First-principles data

DFT (PBEsol) run on cubic Hf₃TaC [Pm3̄m, no. 221] finished: electronic density of states near the Fermi level (within about 0.2 eV) = 0.921 states/eV per atom
r2SCAN meta-GGA run on orthorhombic CaHg₂ [Imma, no. 74] (remark: doubtful) finished: electronic density of states near the Fermi level (within about 0.2 eV) = 0.443 states/eV per atom
r2SCAN meta-GGA run on monoclinic Ni₈AgAu [P2/m, no. 10] finished: electronic density of states near the Fermi level (within about 0.2 eV) = 1.068 states/eV per atom, spin polarization near EF = -71.01 %, largest single-site spin moment (m_max) = 0.825 Bohr magnetons
rVV10+SOC run on tetragonal AgNi₇ [P4/mmm, no. 123], in the AgCu₇ lattice finished: electronic density of states near the Fermi level (within about 0.2 eV) = 1.575 states/eV per atom, largest single-site spin moment (m_max) = 0.640 Bohr magnetons, largest magnitude of the atomic orbital moment μL = 0.057 Bohr magnetons
WC run on hexagonal Zr₄B₂TeSe [P6̄m2, no. 187], in the Zr₄C₂TeSe lattice finished: electronic density of states near the Fermi level (within about 0.2 eV) = 0.513 states/eV per atom
r²SCAN+D3(BJ) run on 3R-niobium diselenide, +1% biaxial strain in (0001), no Poisson relaxation finished: electronic density of states near the Fermi level (within about 0.2 eV) = 0.957 states/eV per atom, mean Fermi speed = 2.255 10⁵ m/s, strain energy = 2.964 meV atom⁻¹, ⟨σ∥⟩ (tension positive) = 1.980 GPa
DFT (PBEsol) run on CaCo2O6 [P-31m], +2.25% uniaxial strain along [11-20], other dimensions held finished: electronic density of states near the Fermi level (within about 0.2 eV) = 0.550 states/eV per atom, spin polarization near EF = -94.95 %, largest single-site spin moment (m_max) = 1.125 Bohr magnetons, strain energy = 4.191 meV atom⁻¹, uniaxial normal stress (compression negative) = 5.291 GPa
DFT (PBEsol) run on trigonal AlB₃P₂As₂ [P3m1, no. 156] finished: electronic density of states near the Fermi level (within about 0.2 eV) = 0.216 states/eV per atom, Hill-averaged shear modulus GH = 69.79 GPa, VRH Young's modulus = 174.5 GPa, C11 = 197.1 GPa, C12 = 53.09 GPa, C13 = 67.76 GPa
DFT (PBEsol) run on tetragonal Tl₄H₃F [I4/mmm, no. 139] finished: electronic density of states near the Fermi level (within about 0.2 eV) = 0.221 states/eV per atom
HSE12 run on Fr2WOCl5 [I4mm], +2% biaxial strain in the (001) plane (remark: doubtful: the average over energy may be far from the value at the Fermi level itself, and can even change the other way) finished: electronic density of states near the Fermi level (within about 0.2 eV) = 0.517 states/eV per atom
DFT (PBEsol) run on SrScPt2Zn [I-4m2] finished: electronic density of states near the Fermi level (within about 0.2 eV) = 0.497 states/eV per atom, Hill-averaged shear modulus GH = 29.26 GPa, VRH Young's modulus = 79.54 GPa, C11 = 111.2 GPa, C12 = 76.67 GPa, C13 = 82.30 GPa
HSE06 hybrid DFT run on tetragonal Rh₅Ni [P4/mmm, no. 123], +1% [001] uniaxial strain finished: electronic density of states near the Fermi level (within about 0.2 eV) = 0.847 states/eV per atom, strain energy = 1.225 meV atom⁻¹, uniaxial normal stress (compression negative) = 2.848 GPa